With RPBE on r2SCAN geometries, we obtain for vacancy-mediated migration of Co in nickel monoaluminide (Pm-3m) (Al-site substitutional–vacancy pair, vacancy also on the Al site) a μ(Co) at the transition state of 0.57 μ_B.